Calculated properties

MVS run on La₄GeP₂Se [P2/m] finished: density of states within about 0.4 eV of the Fermi level = 0.239 states/eV per atom